DFT results

compound & space group & case & method & ionisation energy [eV] \\
\hline
SrMgBiI & R$\bar{3}$m, #166 & two-dimensional (2D) nanosheet, 2 layers thick & HISS & 5.51 \\
Ti4SnTe8 & F-43m & (001) surface, 5.6 Å film & DFT-PBEsol & 4.67 \\
Cd$_4$ZnSe$_2$Te$_3$ & R3m, #160 & (11$\bar{2}$0) facet, film thickness 4.4 Å & DFT-PBEsol & 5.53 \\
lutetium orthotantalate (LuTaO$_4$) & C2/m, #12 & (110) facet, film thickness 11.3 Å & DFT-r2SCAN & 6.84 \\
ordered In$_{0.25}$Al$_{0.75}$N & R3m, #160 & (11$\bar{2}$0) facet, film thickness 8.0 Å & DFT-PBEsol & 5.26 \\
BeCdSe2 & Pna21 & (100) surface, 13.5 Å film & DFT-r2SCAN & 6.12 \\
ordered In$_{0.4}$Ga$_{0.6}$P & I$\bar{4}$m2, #119 & (100) facet, film thickness 4.0 Å & optB88-vdW & 5.55 \\
CsLi$_2$BiBr$_6$ & R$\bar{3}$, #148 & (11$\bar{2}$0) facet, film thickness 6.9 Å & DFT-PBEsol & 6.57 \\